First-principles data

DFT (PBE) predicts that AlMnBi₂O₆ (No. 123) (remark: doubtful) has a net magnetization of 0.3 μB/atom.
r2SCAN meta-GGA gives AgCrS2 (R3m) (+2% uniaxial strain along [0001]) a net magnetization of 0.8 μB/atom.
DFT (PBE) predicts that an isolated sheet of FeRuBr₆ (strained -0.8% along both in-plane axes) has a net magnetization of 0.6 μB/atom.
WC gives CoAg2Cu (P-6m2) (+1% biaxial strain in the (0001) plane) a net magnetization of 0.5 μB/atom.